Simulation summary

| formula | space group | system | theory | result |
|---|---|---|---|---|
| face-centered cubic silver | - | (001)-oriented surface, 4.1 Å thin film | revPBE | density of states within about 0.2 eV of the Fermi level 0.342 states/eV per atom |
| silver selenide | Cmcm | (100)-oriented surface, 4.5 Å thin film | DFT-LDA | ionization potential 5.71 eV |